First-principles data

* In1 Sb1 Se2 Te1 (Cm, No. 8): DFT (LDA) electronic density of states near the Fermi level (within about 0.4 eV) 0.095 states/eV per atom